First-principles data

Cu12AlGe3 [Im-3m]; vdW-DF3-opt2 (remark: doubtful: it includes the strain energy of another functional's geometry); enthalpy of mixing ΔH_mix from the Pm-3m end members Cu3Ge and Cu3Al: 3.166 meV atom⁻¹
Cu6AlGe [P4/mmm]; LDA (remark: doubtful: it includes the strain energy of another functional's geometry); enthalpy of mixing ΔH_mix from the Pm-3m end members Cu3Ge and Cu3Al: 5.497 meV atom⁻¹